Computed values

r2SCAN+rVV10 run on HfBr₄ at the β-Si₃N₄(0001) surface with F and NH densities of 6.0 and 6.0 per nm², adsorbed without dissociation, 0.67/nm² finished: Bader charge on the adsorbate (net, positive for electron loss) = 0.06 e, adsorption-induced vacuum level shift = 0.39 eV
rev-vdW-DF2 run on SiH(ads) on PtSi(011) (b < a < c setting) with outermost Si layer finished: Bader charge on the adsorbate (net) = 0.57 e, adsorbate-induced work function change, one adsorbate per 1.58 nm² = -0.12 eV, highest adsorbate normal-mode frequency (harmonic approximation) = 2068 cm⁻¹
r2SCAN+rVV10 run on N₂O adsorbed on the hydroxylated (1̄11) surface of monoclinic HfO₂ carrying 2.3 terminal OH, 2.3 bridging OH and 2.3 H₂O per nm², adsorbed without dissociation, 0.76/nm² finished: Bader charge on the adsorbate (net, positive for electron loss) = -0.01 e, adsorption-induced vacuum level shift = -0.18 eV
r2SCAN+rVV10 run on CH₃F adsorbed on the clean anatase TiO₂(101) surface, adsorbed without dissociation, 0.86/nm² finished: Bader charge on the adsorbate (net, positive for electron loss) = 0.02 e, adsorption-induced vacuum level shift = -0.64 eV
rev-vdW-DF2 run on SiClCH3 adsorbed on Si-terminated IrSi(011) (axes b < a < c) (remark: some starts fell apart, so it may be short-lived) finished: Bader charge on the adsorbate (net) = 0.62 e, adsorbate-induced work function change, one adsorbate per 1.57 nm² = -0.29 eV, highest adsorbate normal-mode frequency (harmonic approximation) = 3025 cm⁻¹
rev-vdW-DF2 run on TaNCl₂ on N-terminated ε-TaN(101̄1) (remark: some starts fell apart, so it may be short-lived) finished: Bader charge on the adsorbate (net) = -0.98 e, adsorbate-induced work function change, one adsorbate per 1.12 nm² = 0.34 eV, highest adsorbate normal-mode frequency (harmonic approximation) = 723 cm⁻¹
r2SCAN+rVV10 run on NH2 adsorbed on bare β-Ga2O3(010), coverage 0.73 per nm², intact (remark: the gap nearly closes, so it's sensitive to the cell and method; the surface is metastable, as it has a lower form) finished: Bader charge on the adsorbate (net, positive for electron loss) = -0.46 e, adsorption-induced vacuum level shift = -0.30 eV, adsorbate magnetic moment, Hirshfeld spin analysis, magnitude = 0.00 μB
r2SCAN+rVV10 run on AlMe2Cl adsorbed on bare tetragonal W2N(001), of the β-Mo2N type, adsorbed without dissociation, 0.68/nm² (remark: the surface is metastable, as it has a lower form) finished: Bader charge on the adsorbate (net, positive for electron loss) = 0.00 e, Δφ upon adsorption = -0.05 eV
rev-vdW-DF2 run on CHCHCHCHCHCHCC/Cu(111) finished: Bader charge on the adsorbate (net) = -1.14 e, adsorbate-induced work function change, one adsorbate per 0.9 nm² = -0.88 eV, highest adsorbate normal-mode frequency (harmonic approximation) = 3076 cm⁻¹
r2SCAN+rVV10 run on C₂H₂/Si(100)-p(2×2), clean surface with buckled dimers, adsorbed without dissociation, 0.85/nm² (remark: some Bader basins are ill defined) finished: Bader charge on the adsorbate (net, positive for electron loss) = -1.35 e
rev-vdW-DF2 run on Al(CH2CHCH2) adsorbed on Al/Ni-terminated NiAl(110) finished: Bader charge on the adsorbate (net) = 0.81 e, adsorbate-induced work function change, one adsorbate per 0.94 nm² = -0.53 eV, highest adsorbate normal-mode frequency (harmonic approximation) = 3132 cm⁻¹
r2SCAN+rVV10 run on MoO₂Cl₂ on the rutile SnO₂ (110) surface, bare, adsorbed without dissociation, 0.78/nm² (remark: partly dissociated, with a bond stretched by over 18%; at best metastable, as a reacted form is lower in r2SCAN+rVV10; a bond of the surface opens) finished: Bader charge on the adsorbate (net, positive for electron loss) = -0.30 e, adsorption-induced vacuum level shift = 0.26 eV
r2SCAN+rVV10 run on AlEt3 adsorbed on amorphous Al2O3 with 7.2 OH per nm², adsorbed without dissociation, 0.90/nm² (remark: one small patch, and a learned potential made the glass; the surface is metastable, as it has a lower form) finished: Bader charge on the adsorbate (net, positive for electron loss) = 0.03 e, adsorption-induced vacuum level shift = 0.59 eV
rev-vdW-DF2 run on AlHCl adsorbed on Al-terminated γ-TiAl(110) (remark: some starts fell apart, so it may be short-lived) finished: Bader charge on the adsorbate (net) = -0.79 e, adsorbate-induced work function change, one adsorbate per 1.37 nm² = 0.41 eV, highest adsorbate normal-mode frequency (harmonic approximation) = 1320 cm⁻¹
rev-vdW-DF2 run on CHCHCHCH adsorbed on Si-terminated C54-TiSi2(111) finished: Bader charge on the adsorbate (net) = -1.92 e, adsorbate-induced work function change, one adsorbate per 1.36 nm² = -0.24 eV, highest adsorbate normal-mode frequency (harmonic approximation) = 3084 cm⁻¹
rev-vdW-DF2 run on CH₃C(N)NC(CH₂)CH₂ adsorption on Ni-terminated δ-Ni₂Si(100), axes ordered b < a < c finished: Bader charge on the adsorbate (net) = -1.25 e, adsorbate-induced work function change, one adsorbate per 1.05 nm² = -0.20 eV, highest adsorbate normal-mode frequency (harmonic approximation) = 3079 cm⁻¹